Calculated properties

| Formula | Case | Functional | Remark | O 1s binding energy shift in the initial-state approximation, relative to the O mean in the pristine film [eV] | Initial-state O 1s core-level binding energy shift relative to the same atom in the defect-free structure [eV] |
|---|---|---|---|---|---|
| low-density amorphous InGaZnO4 (5.53 g/cm³) | O atom (bonded to 1 In, 1 Ga and 1 Zn; 1.62 Å from the defect) at interstitial H (charge -1; as a hydroxyl; nearest metals Ga at 2.3 Å, Zn at 2.4 Å, Zn at 2.7 Å, Ga at 2.8 Å and In at 2.9 Å) | r2SCAN | not checked against measurements; a learned potential made the glass; metals trap two of the electrons, and in HSE06 such forms are almost never as stable as charge +1; without the cell's charged background, about 0.2 eV higher per unit of positive charge; with the core hole its sign may differ | 0.30 | 0.40 |